DFT results

r2SCAN+rVV10 gives trigonal Bi$_{3}$Te$_{2}$S in #164 a states at the Fermi level of 0.033 per eV per atom.
r2SCAN gives NiGe in P63/mmc a states at the Fermi level of 0.44 per eV per atom.
r2SCAN gives orthorhombic Cr$_{2}$FeN in #63 a states at the Fermi level of 0.42 per eV per atom.
r2SCAN+rVV10 gives tetragonal BaCoP in #129 a states at the Fermi level of 0.46 per eV per atom.